Si(111), with one H on each top Si atom, etch step (*Si)SiHCl2 + H(g) → *Si• + SiH2Cl2(g) (H• breaking the last Si-Si back bond), 1.15 nm² cell / r2SCAN+rVV10 (remark: this method missed its lab check on barriers; no saddle was found; semilocal DFT tends to lower or remove radicals' barriers) / ΔE‡ relative to the initial state: 0.00 eV / largest cumulative energy rise from any state to a later one on the reaction and desorption pathway: 0.27 eV
methylated amorphous SiO2 (a model of SiOCH), with 2.8 Si-CH3 and 1.4 OH per nm², reaction [C2H3O2]* + RuCp2 → C5H5* + [C2H3O2]Ru(C5H5) (RuCp2 = bis(cyclopentadienyl)ruthenium) at a full inhibitor layer of acetic acid (bound by AcOH + OH* → C2H3O2* + H2O; 0.7 per nm²), 1.45 nm² cell / optB88-vdW//r2SCAN+rVV10 (remark: not checked against measurements; one patch of a glass that a learned potential made; the by-product is still bonded; the slab may have a lower form) / relative energy of the intermediate still holding the byproduct (separated reactants = 0): 1.75 eV
reaction TiBr4(g) + 10/3 SiH3CH3(g) → TiSi2(s) + 4/3 SiBr3CH3(g) + 4 H2(g) + 2 CH4(g) / optB88-vdW//rev-vdW-DF2 (remark: this method missed its lab check, putting depositions too far uphill) / E_elec(products) − E_elec(reactants): -0.43 eV / reaction free energy at 200 °C with each gas at 1 bar: -1.71 eV / reaction free energy at 300 °C with each gas at 1 bar: -1.96 eV / reaction free energy at 400 °C with each gas at 1 bar: -2.22 eV
one K atom on free-standing monolayer 1H-WSe2 with two Se vacancies, one in each face and as close as they can be / RPBE on r2SCAN+rVV10 geometries (remark: the same calculation in r2SCAN+rVV10 missed its lab check) / binding strength at the deepest site, measured from the isolated atom (positive if bound): 1.66 eV / most favorable site energy, adatom on the perfect sheet as reference: -1.19 eV
gaseous GeMe2(SiCl3), name: dimethyl(trichlorosilyl)germanium / ωB97M-V//ωB97X-D3(BJ) (remark: not checked against measurements) / adiabatic ionization energy: 6.83 eV
HfO2 (Pca2₁) doped with Ce at 6.25% of the cation sublattice, (111) layer strained biaxially by 0%, random alloy modelled by a single Hf30Ce2O64 SQS, no domain walls, long axis as 1 and polarization direction as 3, fluorite taken as the nonpolar reference / r2SCAN+rVV10 / e33 (clamped-ion): 0.63 C/m² / e33^int: -2.07 C/m² / clamped-ion elastic constant C33: 444 GPa
gas-phase reaction Ti(N(CH3)2)4 + Si(NH2)4 → Ti(NHSi(NH2)3)(N(CH3)2)3 + HN(CH3)2, second reactant: a molecular model of an amino group; surface modeled: silicon nitride / transition-state theory with Eckart tunneling on PW6B95-D3(BJ)//ωB97X-D3(BJ) (remark: not checked against measurements; another of the model's groups binds in the highest saddle, which may lie too low) / log10 rate constant (cm3 molecule-1 s-1, 100 °C, high-P limit): -20.9 / log10 rate constant (cm3 molecule-1 s-1, 200 °C, high-P limit): -20.1 / log10 rate constant (cm3 molecule-1 s-1, 300 °C, high-P limit): -19.5 / log10 rate constant (cm3 molecule-1 s-1, 400 °C, high-P limit): -19.0
m-hafnium oxide, Al_Hf–V_O pair, charge 0, spin 1/2, on the O site with 3 Hf at a mean 2.08 Å, about C1 symmetry, nucleus: O with 1 Al at 1.91 Å and 2 Hf at 2.03 to 2.05 Å, 3.69 Å from the atom with the most spin / r2SCAN on HSE06 geometries (remark: in a test radical the isotropic part was over 25% off the all-electron value) / isotropic ¹⁷O hyperfine constant A_iso: -16.9 MHz / ¹⁷O axial hyperfine parameter b with A∥ = a + 2b: -3.00 MHz
bare Mo(110) surface, ordered monolayer of the alkyne C14H26 (R-C≡CH → RCC* + ½ H2, R = dodecyl), molecular coverage 3.58 nm⁻², 1 per periodic cell / optB88-vdW on rev-vdW-DF2 geometries (remark: not checked against measurements) / ΔE_rxn per molecule (vs uncoated surface + gas, negative if favourable): -4.60 eV
gas-phase dissociative electron attachment e⁻ + Ti(MeCp)F3 → Ti(MeCp)F2 + F⁻ / ωB97M-V//ωB97X-D3(BJ) (remark: not checked against measurements) / thermodynamic energy threshold E_thr at 0 K: 1.88 eV
SiH4 adsorbed on bare Ta(110), coverage 0.81 per nm², reacted: split into SiH (on Ta) and 3 × H (on Ta), 3 Si-H bonds opened / RPBE (remark: the same calculation in r2SCAN+rVV10 missed its lab check) / E_ads for reactive adsorption from the gas phase (negative if exothermic): -3.50 eV
gaseous MoOCl(OiPr)⁺, doublet, cation of: chloro(isopropoxo)oxomolybdenum / ωB97X-D3(BJ) / Hirshfeld spin population ρ_spin(Cl): 0.03 / Hirshfeld fragment spin of the propan-2-olato ligand: 0.04
aqueous conversion of [In(C4H4O5)(H2O)3]⁺ (octahedral, singlet, ligand bound by 1 alcohol OH and 2 carboxyl O, protonated at coordinated alcohol O) to [In(C4H4O5)(H2O)4]⁺ (pentagonal bipyramidal, singlet, ligand bound by 1 alcohol OH and 2 carboxyl O, protonated at coordinated alcohol O), balanced by liquid water; ligand, in any protonation state: L-malate / LC-ωPBE-D3(BJ)/SMD//B3LYP-D4 with no outer waters (remark: not checked against measurements) / standard Gibbs energy change at 25 °C: 17.8 kJ/mol
amorphous InGaZnO4 cooled from the melt at 3 K/ps, O atom (bonded to 2 In, 1 Ga and 1 Zn; 3.17 Å from the defect) at interstitial H (charge +1; as a hydroxyl; nearest metals Zn at 2.4 Å, In at 2.7 Å, Zn at 2.9 Å, Ga at 3.0 Å and Zn at 3.0 Å) / DFT-r2SCAN (remark: such values missed their lab check; a learned potential made the glass; includes a lasting rearrangement of the glass) / ¹⁷O NMR quadrupolar coupling parameter C_Q: 4.15 MHz / asymmetry parameter η of the electric field gradient tensor: 0.14
one N atom replacing one O atom in amorphous In-Ga-Zn oxide (In:Ga:Zn atomic ratio 10:1:1), O site with In nearest neighbors at 2.11, 2.18, 2.20 and 2.44 Å before doping, E_C − E_F = 0, energies referred to ½N2 and ½O2 / DD-PBE0 (remark: a learned potential made the glass; not checked against measurements, and a related check on crystals missed; a single hole may be bound too weakly; one site in one model) / charged-state formation energy (q = 0): 4.66 eV
gallium arsenide (GaAs) in F-43m, no. 216, Si substituting for As at the As core of a 30° Shockley partial, Burgers vector 1/6⟨112⟩, line along ⟨110⟩, glide plane (111), core structure: glide set, with its core atoms paired along the line, one defect per 16.0 Å of line / DFT-r2SCAN (remark: this method missed its lab check in Si; includes the potential of a charged line, which depends on the cell) / defect–dislocation binding energy at E_F = E_V + 0.1 eV, positive for attraction: 0.61 eV / defect–dislocation binding energy at E_F = E_V + 0.65 eV, positive for attraction: 0.61 eV
baddeleyite (zirconia), Zr_i defect, charge +1, spin 1/2, about C1 symmetry, nucleus: Zr with 7 O at 2.13 to 2.29 Å and 1 Zr at 2.76 Å, 2.76 Å from the atom with the most spin / PBEsol on HSE06 geometries (remark: not checked against measurements) / ⁹¹Zr quadrupole coupling constant C_Q: 23.9 MHz
reaction Al(CH3CH(CH2)CH3)3I* → Al(CH3CH(CH2)CH3)2I* + CH3CH(CH2)CH3* on Al-terminated γ-TiAl(110) / rev-vdW-DF2 (remark: this method puts whole depositions too far uphill) / ΔE_rxn (species adsorbed separately): -0.29 eV
Lu3Os in Pnma, no. 62, geometry optimized at the r²SCAN level, axis convention c < a < b / PBEsol + Boltzmann transport with a constant mean free path (remark: the same calculation in r2SCAN missed its lab check) / ordinary Hall effect (OHE) coefficient in a weak a-axis magnetic field at 295 K (negative for electrons): -4.64 ×10⁻¹⁰ m³/C / low-field ordinary Hall constant at 295 K for a field applied along the b direction (positive if hole-like): -10.9 ×10⁻¹⁰ m³/C / normal Hall coefficient at 295 K in a weak magnetic field parallel to c (negative for n-type conduction): -3.93 ×10⁻¹⁰ m³/C / 295 K ordinary Hall coeff. (low field, avg. over directions, − for electrons, + for holes): -6.49 ×10⁻¹⁰ m³/C
antipolar orthorhombic (Pbca) Hf0.5Zr0.5O2 doped with 6.25 cat.% Gd, charge-compensated by oxygen vacancies on 1.56% of the O sites, lattice-matched to the polar phase's (111) plane under +3% biaxial strain, own minimum-energy orientation, cation disorder from a single Hf15Zr15Gd2O63 SQS / DFT-PBEsol (remark: not checked against measurements) / ΔE relative to the polar Pca2_1 film: -10.8 meV per formula unit
gaseous AuMe3(OH2) / PBE0-D3(BJ) / shortest Au–C bond distance between the central atom and a ligand: 2.007 Å / d_max(Au-C), center to ligand: 2.097 Å / central-atom-to-ligand Au-O distance: 2.240 Å / intrinsic atomic orbital (IAO) charge of the central Au atom: 0.96 e / q(Au) of the central atom from Bader analysis: 0.50 e
the gas-phase reaction Sc(N(CH3)2)3 → Sc(N(CH3)2)2(CH3N) + CH3 / a collision-limit estimate on ωB97M-V//PBE0-D3(BJ) with Lindemann falloff (remark: not checked against measurements) / log10 of the upper limit to the rate constant in s⁻¹ at 300 °C in 100 Pa of N2: -10.7
surface-bound N(CH3)2 layer on (010)-oriented ScSi with scandium–silicon termination (unit cell with c < a < b), supercell area of 1.16 nm² / r2SCAN+rVV10//rev-vdW-DF2 (remark: not checked against measurements) / Ē_f per adsorbate (θ = 0.9 nm⁻², zero of energy: CH4(g), NH3(g), H2(g)): 0.93 eV / Ē_f per adsorbate (θ = 1.7 nm⁻², zero of energy: CH4(g), NH3(g), H2(g)): 0.93 eV / Ē_f per adsorbate (θ = 2.6 nm⁻², zero of energy: CH4(g), NH3(g), H2(g)): 0.93 eV / Ē_f per adsorbate (θ = 3.4 nm⁻², zero of energy: CH4(g), NH3(g), H2(g)): 0.93 eV / Ē_f per adsorbate (θ = 5.2 nm⁻², zero of energy: CH4(g), NH3(g), H2(g)): 1.00 eV
BP in F-43m, twin lamella three spacings thick on (111), both faces together, repeated every 55 Å / HSE06 on r2SCAN geometries (remark: not checked against measurements; a shift away from the gap comes only from the repetition) / computed band gap reduction: 0.006 eV / ΔE_VBM (E_VBM minus that of the perfect crystal): 0.044 eV / CBM shift relative to the perfect crystal: 0.038 eV
polar o-ZrO2 co-doped on the cation sublattice with Mg (3.12%) and Nb (6.25%), fully relaxed, single Zr29Nb2MgO64 SQS / DFT (LDA) / mean static relative permittivity at constant strain: 25.3 / static dielectric constant for E ∥ a (long axis), clamped cell: 21.9 / static dielectric constant along b at fixed strain: 27.7 / static dielectric constant along the polar c axis at fixed strain: 26.2
gas-phase abstraction Ru(PhEt)(chd) + H → Ru(cyclo[C(CHCH3)CHCHCHCHCH])(chd) + H2, PhEt: ethylbenzene, chd: 1,3-cyclohexadiene / ωB97M-V//ωB97X-D3(BJ) (remark: this method missed its lab check on transition metals' reaction enthalpies) / enthalpy change from reactants to products at 298 K: -52.8 kJ/mol / Gibbs free energy of reaction at 100 °C and 1 bar: -61.8 kJ/mol / Gibbs free energy of reaction at 200 °C and 1 bar: -64.6 kJ/mol / Gibbs free energy of reaction at 300 °C and 1 bar: -67.6 kJ/mol / Gibbs free energy of reaction at 400 °C and 1 bar: -70.7 kJ/mol
Pca21-phase HfO2 with yttrium on 6.25% of its cation sites, 1.56% of its O sites vacant to compensate and a further 1.56% vacant without compensation, fully relaxed, single Hf30Y2O62 SQS / r2SCAN+rVV10 / volume per cation: 33.38 Å^3 / average polar distortion amplitude per anion, measured from the fluorite positions: 0.275 Å
a-InGaZnO (In:Ga:Zn = 2:1:2), In atom (with a share of the trapped electrons; neighbours O at 2.15, 2.18, 2.19, 2.24 and 2.41 Å; nearest metal Ga at 2.73 Å; 1.94 Å from the defect) at an O vacancy (charge 0; the missing O was bonded to 1 In and 2 Ga; nearest metals Ga at 1.2 Å, In at 1.9 Å, Ga at 2.1 Å, Ga at 3.3 Å and Zn at 3.4 Å) / HSE06 ΔSCF on r2SCAN geometries (remark: not checked against measurements; a learned potential made the glass; it may ionize in a larger cell) / In 3d core-level shift (CLS) from the mean In binding energy in the pristine film: -0.70 eV
BaTl2 in P6_3/mmc, no. 194, r2SCAN-relaxed structure / r2SCAN + Boltzmann transport with a constant mean free path (remark: not checked against measurements) / transverse orbital magnetoresistance ratio averaged over three axes for field times mean free path of 100 T nm: 6.4 % / transverse orbital magnetoresistance ratio averaged over three axes for field times mean free path of 1000 T nm: 140 % / orbital contribution to the longitudinal magnetoresistance at Bλ = 100 T nm, averaged over x, y and z: 2.2 % / orbital contribution to the longitudinal magnetoresistance at Bλ = 1000 T nm, averaged over x, y and z: 22 %
gaseous MoOS2⁺, doublet, rearranged, cation of: oxodisulfidomolybdenum / ωB97X-D3(BJ) / ω_harm (mode 1 of 6, numbered by increasing wavenumber): 136 cm⁻¹ / ω_harm (mode 2 of 6, numbered by increasing wavenumber): 185 cm⁻¹ / ω_harm (mode 3 of 6, numbered by increasing wavenumber): 311 cm⁻¹ / ω_harm (mode 4 of 6, numbered by increasing wavenumber): 391 cm⁻¹ / ω_harm (mode 5 of 6, numbered by increasing wavenumber): 632 cm⁻¹ / ω_harm (mode 6 of 6, numbered by increasing wavenumber): 1123 cm⁻¹
Mg in place of one Ni atom 4.0 Å below the Ni/Si-terminated NiSi(111) surface, axes b < a < c / RPBE on rescaled rev-vdW-DF2 geometries (remark: the same calculation in rev-vdW-DF2 missed its lab check on pure metals) / energy to replace one nickel atom with magnesium, using solid magnesium and ferromagnetic solid nickel as reservoirs: 2.42 eV
LiPt7 in Fm-3m, no. 225 / DFT-PBEsol (remark: not checked against measurements) / total Fermi surface area, summed over both spins: 58.7 Å⁻² / mean Fermi velocity v_F: 5.28 ×10⁵ m/s / density of states at the Fermi level: 1.17 states/(eV atom)